| Crystal | Case | Theory | Remark | A_iso(¹⁷O) [MHz] | Principal ¹⁷O hyperfine coupling constant of smallest magnitude [MHz] | Intermediate-magnitude principal value of the ¹⁷O hyperfine tensor [MHz] | ¹⁷O hyperfine principal value (largest in magnitude) [MHz] |
|---|---|---|---|---|---|---|---|
| a-InGaZnO4 (cooling rate 3 K/ps) | O atom (neighbours Ga at 1.81 Å (which has 3 O), Zn at 1.89 Å (4 O), In at 2.16 Å (6 O); 2.97 Å from the defect) at an O vacancy (charge +1; the missing O was bonded to 1 In, 1 Ga and 2 Zn; nearest metals Ga at 1.8 Å, Zn at 2.1 Å, Zn at 2.5 Å, In at 2.6 Å and Ga at 3.5 Å) | HSE06 on r2SCAN geometries | not checked against measurements; a learned potential made the glass; it may ionize in a larger cell; this form is never the stable one in HSE06 | -44.8 | -35.6 | -36.2 | -62.6 |